{"formula": "ErAgTe2", "sg": "P-421m", "xc": "r²SCAN+rVV10", "ΔE_f [eV atom⁻¹]": -1.06}
{"formula": "BiAuO2", "sg": "R-3m", "xc": "DD-RSH-CAM with spin-orbit coupling", "theoretical lowest direct band-to-band transition energy minus band gap in DD-RSH-CAM [eV]": 1.45}
{"formula": "K3I2Br", "sg": "P-3m1", "xc": "G0W0 from r²SCAN", "theoretical minimum direct gap minus fundamental gap from G0W0, excluding exciton binding [eV]": 0.00}
{"formula": "BeCdSi2P4", "sg": "C2", "case": "no spin", "xc": "DFT-HSE06", "V/N [Å³/atom]": 18.8}
{"formula": "BaHo2O4", "sg": "Pnma", "xc": "DFT-r2SCAN", "mass per unit volume [g/cm^3]": 8.23, "energy above the convex hull of competing phases [meV/atom]": -3}
{"formula": "Pb5Zr3Ti2O15", "sg": "Cm", "case": "Cu substitutional on Pb (Cu_Pb)", "xc": "the study of a defect (r²SCAN, along one configuration coordinate)", "FWHM of the defect emission band at 300 K [eV]": 0.69, "Huang-Rhys factor of the defect": 41.0}
{"formula": "Y16Mo15O48Te", "sg": "P-1", "case": "(001) surface plane", "xc": "r²SCAN+U", "specific surface energy [J m⁻²]": 1.58}
{"formula": "BaZn(SeO3)2", "sg": "P21/c", "xc": "derived from HSE06, and from the study of self-trapping (r²SCAN+rVV10, with the carrier's self-interaction removed), with any spin-orbit correction", "theoretical E_g (incl. any SOC shift) − STH level depth [eV]": 3.39}
{"formula": "Hf8NbTe7Se32", "sg": "C2/m", "xc": "vdW-DF-cx", "remark": "the magnetic order is undecided", "net spin moment [μ_B/atom]": 0.02}
{"formula": "NaInSn2", "sg": "P212121", "xc": "DFT-HSE06", "theoretical electronic band gap [eV]": 0.55}
{"formula": "chalcopyrite-type LiPN2", "xc": "r²SCAN+rVV10", "incompressibility [GPa]": 148}
{"formula": "Y3CuO", "sg": "Cmcm", "xc": "DFT-PBEsol", "incompressibility [GPa]": 86}
{"formula": "Ba2Ti3O8", "sg": "C2/m", "case": "P on Ti's site", "xc": "the study of a defect in HSE06 (with r²SCAN's lattice and size correction)", "HSE06 acceptor ionisation energy of the defect, measured from the top of the valence band [eV]": 4.00, "deepest defect level from the nearest band edge (HSE06) [eV]": 0.79, "E_C − E_D for P (HSE06) [eV]": 0.79}
{"formula": "CuCd2AlTe4", "sg": "I-42m", "xc": "DFT-r2SCAN", "V/N [Å³/atom]": 31.1}
{"formula": "Cu2HgIn2S5", "sg": "Cm", "xc": "r²SCAN+rVV10", "V/N [Å³/atom]": 21.8}
{"formula": "Y5Ge3", "sg": "P63/mcm", "case": "(11-22) surface plane", "xc": "DFT-r2SCAN", "WF [eV]": 3.24}